Computed values

r2SCAN run on hexagonal NbPd3 (P6_3/mmc, hexagonal) finished: compression modulus = 214 GPa
PET-OMat-S (machine-learned potential) run on orthorhombic SrPb4S5 (Immm, orthorhombic) finished: compression modulus = 49 GPa
PBEsol run on trigonal Ca2Pd6Sn (P-3m1, trigonal) finished: compression modulus = 112 GPa
SG4 run on trigonal Fr2KCl3 (P-3m1, trigonal) finished: compression modulus = 13 GPa
MACE-MPA-0 (machine-learned potential) run on RuIrCo2Zn12 (Fmm2) finished: compression modulus = 115 GPa
PBEsol run on monoclinic Sc2BiSbS4 (C2, monoclinic) finished: compression modulus = 66 GPa
HSE06 run on Hf3Pb (Pm-3m) finished: compression modulus = 109 GPa
PBEsol run on tetragonal MnCo3 (I4/mmm, tetragonal) (remark: doubtful) finished: compression modulus = 207 GPa
MACE-MPA-0 (machine-learned potential) run on orthorhombic Li9Sb2As (Immm, orthorhombic) finished: compression modulus = 35 GPa
PET-MAD-S 1.6 (machine-learned potential) run on MoRh6Ga (P4/mmm) finished: compression modulus = 232 GPa
SevenNet-0 (machine-learned potential) run on La2Pd6B (R-3m) (remark: doubtful: it relaxed to a cell whose proportions differ from the given one's by over 8%) finished: compression modulus = 134 GPa
r2SCAN run on monoclinic Cd2Sn2PAs3 (C2, monoclinic) finished: compression modulus = 58 GPa
SevenNet-0 (machine-learned potential) run on triclinic CsRbCd2OSe2 (P-1, triclinic) finished: compression modulus = 20 GPa
PET-MAD-S 1.6 (machine-learned potential) run on monoclinic Ag2Sn3Se8 (C2/m, monoclinic) finished: compression modulus = 41 GPa
PET-OMAD-S (machine-learned potential) run on tetragonal Nb6WPt (I4/mmm, tetragonal) finished: compression modulus = 182 GPa
PET-OMAD-S (machine-learned potential) run on tetragonal LaCu2GaGe (P4/nmm, tetragonal) finished: compression modulus = 89 GPa
MACE-MPA-0 (machine-learned potential) run on LaCoPbGeSi (Imm2) finished: compression modulus = 72 GPa
PET-OMat-S (machine-learned potential) run on Ca3PBr3 (Pm-3m) finished: compression modulus = 37 GPa
PET-MAD-S 1.6 (machine-learned potential) run on cubic IrRhZnSi (F-43m, cubic) finished: compression modulus = 227 GPa
rVV10 run on AsSBr (P21/m) finished: compression modulus = 24 GPa
PBEsol run on orthorhombic InGaAl3P5 (Imm2, orthorhombic) finished: compression modulus = 82 GPa
PET-MAD-S 1.6 (machine-learned potential) run on orthorhombic Y4Al5Zn (Amm2, orthorhombic) finished: compression modulus = 61 GPa
MACE-MPA-0 (machine-learned potential) run on orthorhombic Sr2Pd2Ga (Immm, orthorhombic) finished: compression modulus = 47 GPa
PBEsol run on orthorhombic BiInSe3 (Pnma, orthorhombic) finished: compression modulus = 35 GPa